Calculated properties

Within rigid-ion Morse (force field), strontium zirconium titanium oxide (Sr2ZrTiO6) in P4/mmm, tetragonal is found to have a Hill-averaged shear modulus GH of 97.39 GPa, a polycrystalline Young's modulus (Hill) of 246.2 GPa, an elastic tensor component C11 of 309.0 GPa, an elastic tensor component C12 of 117.4 GPa, an elastic tensor component C13 of 94.98 GPa and an elastic tensor component C33 of 333.8 GPa.
gold manganese vanadium oxide (AuMnV2O7) in C2, monoclinic was studied in PET-OMat-S (machine-learned potential), where its Hill-averaged shear modulus GH equals 33.59 GPa and its polycrystalline Young's modulus (Hill) equals 86.06 GPa.